DFT results

Ta2Co3Ni (R-3m, no. 166)
functional: PBEsol
remark: doubtful: the cell and its end members may not have kept one structure
energy of mixing from TaCo2 and TaNi2 in the Fd-3m structure: -1.224 meV/atom